Computed values

## Zr2GaC in R-3m
DFT-r2SCAN results
unscreened Drude plasma frequency ħω_p: 4.22 eV
smallest principal value of unscreened ħω_p: 2.77 eV
opaque-surface solar absorptance α_sol: 48 %
T_vis of a 10 nm film: 26 %
mean imaginary dielectric constant ε₂ due to interband transitions at wavelengths of 800 to 2500 nm: 22

## Rb3VOF5 in I4mm
r2SCAN+U results
CBM effective mass: 12.00 m_e

## TiNi4Si2 in P42/mnm
DFT-r2SCAN results
electric field gradient Vzz at Ti: -2.13 ×10²¹ V/m²
asymmetry parameter of the electric field gradient at Ti: 0.12
magnitude of e²qQ/h at the Ti site: 12.7 MHz
highest nuclear quadrupole resonance frequency of titanium: 2.72 MHz
electric field gradient Vzz at Ni: 1.78 ×10²¹ V/m²
asymmetry parameter of the electric field gradient at Ni: 0.38

## Pd12GeBi3 in P4/mmm
DFT-r2SCAN results
mean atomic volume: 16.6 Å3/atom

## Y4RuPt3 in P4/mmm
DFT-r2SCAN results
bulk modulus B: 121 GPa

## AlV2F9 in P-3m1
r2SCAN+U results
largest local spin moment inside an integration sphere: 1.53 Bohr magnetons

## KLuS2 in R-3m
DFT-r2SCAN results
electric field gradient Vzz at K: -2.19 ×10²¹ V/m²
asymmetry parameter of the electric field gradient at K: 0.00
magnitude of e²qQ/h at the K site: 3.20 MHz
highest nuclear quadrupole resonance frequency of potassium: 1.60 MHz
electric field gradient Vzz at Lu: 4.04 ×10²¹ V/m²
asymmetry parameter of the electric field gradient at Lu: 0.00

## V6IrSi in Pm-3
DFT-r2SCAN results
DOS at the Fermi level: 1.04 per eV per atom

## NiPd2Bi4 in C2/m
DFT-r2SCAN results
ωp: 5.43 eV
root-mean-square Fermi velocity: 7.33 ×10⁵ m/s
ρ0λ product: 13.2 ×10⁻¹⁶ Ω m²
ωp,min: 4.73 eV
largest intraband plasma frequency: 6.11 eV
ρ0λ along the best axis: 10.7 ×10⁻¹⁶ Ω m²

## Ag3BiO4 in P-43n
DFT-r2SCAN results
unscreened Drude plasma frequency ħω_p: 2.07 eV
energy of the lowest plasmon mode: 1.25 eV
width of the transparency window above the plasmon: 0.09 eV
opaque-surface solar absorptance α_sol: 67 %
T_vis of a 10 nm film: 60 %
mean imaginary dielectric constant ε₂ due to interband transitions at wavelengths of 800 to 2500 nm: 7.8

## SrPd5Sn3 in Cmcm
DFT-r2SCAN results
unscreened Drude plasma frequency ħω_p: 3.39 eV
smallest principal value of unscreened ħω_p: 2.99 eV
energy of the lowest plasmon mode: 11.98 eV
plasmonic figure of merit −ε′/ε″ at 633 nm: 0.49
opaque-surface solar absorptance α_sol: 37 %
T_vis of a 10 nm film: 33 %

## Na4CuPu3S8 in R-3m
DFT-r2SCAN results
DOS at the Fermi level: 0.71 per eV per atom

## Tl4OF2 in I-42m
r2SCAN+rVV10 results
E_above_hull: 106 meV/atom
cohesive energy Ec: 3.27 eV per atom
theoretical density: 9.20 g/cm^3
formation energy E_f calculated with spin–orbit coupling (SOC): -1.185 eV per atom

## Sr2Zn5Sn3 in Ibam, Mössbauer hyperfine parameters of 119Sn
DFT-r2SCAN results
⟨δ⟩ relative to CaSnO3 or SnO2: 1.89 mm/s

## MgHfAuZn in F-43m
DFT-r2SCAN results
mean imaginary dielectric constant ε₂ due to interband transitions at wavelengths of 800 to 2500 nm: 25

## BaSrZn2 in Pmc21
DFT-r2SCAN results
shortest Zn–Zn bond length: 2.51 Å
minimum strontium–zinc bond distance d_min: 3.30 Å
minimum barium–zinc bond distance d_min: 3.40 Å